| crystal | case | theory | remark | result |
|---|---|---|---|---|
| an SnS-type monolayer of SnSe | at +2% strain along the zigzag axis with the other axis held, relaxed from a polar start | r2SCAN+rVV10 | not checked against measurements | 2D normal stress along the armchair axis (tension positive, compression negative) 0.37 N/m; zigzag-direction 2D stress (positive in tension) 0.78 N/m |
| isolated Pt atom adsorbed on the clean α-Al₂O₃(0001) surface | - | rev-vdW-DF2 | the same calculation in r2SCAN+rVV10 missed its lab check on barriers | ΔE_hop, easy direction 0.591 eV |
| clean RuAl(110) surface | C atom (bonded to 2 O and C, and to Ru of the surface) of intact adsorbed EtCOOH, coverage 1.00 per nm² | PBEsol ΔSCF on r2SCAN+rVV10 geometries | its lab check passed, but had no case like this | EB(C 1s) (EF = 0, calibrated to one experimental line) 286.78 eV |
| gaseous AsF2 | name: arsenic difluoride | ωB97X-D3(BJ) | - | Hirshfeld charge on As 0.40 e; Hirshfeld charge on each F atom -0.20 e; spin population (Hirshfeld) of the arsenic atom 0.85; Hirshfeld atomic spin population of each F 0.07 |
| hydroxylated (1̄11) surface of monoclinic ZrO₂, with 4.5 bridging OH groups per nm² | reaction O-H* + MoOCl4 → O-MoOCl3* + HCl, 1.33 nm² cell | ωB97M-V//r2SCAN+rVV10 | r2SCAN+rVV10 missed its lab check on barriers; a lower path may exist; includes a rearrangement of the surface | barrier height measured from the adsorbed state 0.63 eV |
| decomposition IrH(PF₃)₄* → Ir(PF₃)₄* + H* over Si-terminated IrSi(011), indexed with b < a < c | - | RPBE//rev-vdW-DF2 | the barrier may be too low, as DFT didn't follow the whole path; the reactant is unbound in this method, so this means little | activation energy (Ea) relative to the adsorbed reactant state 0.53 eV |
| gaseous RhH(CO)4 | name: tetracarbonylhydridorhodium | ωB97M-V//ωB97X-D3(BJ) | - | C 2p contribution to the orbital occupied by the extra electron in the rearranged anion 51 %; O 2p contribution to the orbital occupied by the extra electron in the rearranged anion 23 %; Rh 4d contribution to the orbital occupied by the extra electron in the rearranged anion 8 %; C 2s contribution to the orbital occupied by the extra electron in the rearranged anion 6 %; residual weight of the rearranged anion's excess-electron orbital after projection onto the occupied free-atom shells 10 %; RMS radius of the excess-electron orbital in the rearranged anion 2.3 angstrom |
| bare Mo(110) | ordered monolayer of the thiol C12H10S (R-SH → RS* + ½ H2, R = biphenyl-4-yl), 4.09 molecules per nm², 2 per cell | optB88-vdW on rev-vdW-DF2 geometries | this kind of calculation missed its lab check; such changes were mostly too negative; noisy by about 0.05 eV | work function shift relative to the uncoated surface -1.52 eV |